First-principles data

r2SCAN+U run on Ruddlesden-Popper La2CoO4 [I4/mmm, tetragonal] finished: lead of parallel spins with both orders on one structure = -142.4 meV per magnetic atom, change of the lead of parallel spins for each 1% more volume = 3.83 meV per magnetic atom, size of the moments with parallel spins over that in the opposed order = 1.02, excess volume of parallel spins over the opposed order = 0.41 %, share of the antiparallel order's lead that 1% more volume takes away = 2.7 %, lead of the antiparallel order, with both orders on one structure = 142 meV per magnetic atom
PBE run on MnFeAs [P4/nmm, tetragonal] finished: lead of parallel spins with both orders on one structure = -135.1 meV per magnetic atom, change of the lead of parallel spins for each 1% more volume = 2.56 meV per magnetic atom, excess volume of parallel spins over the opposed order = 0.83 %, size of the moments with parallel spins over that in the opposed order = 1.07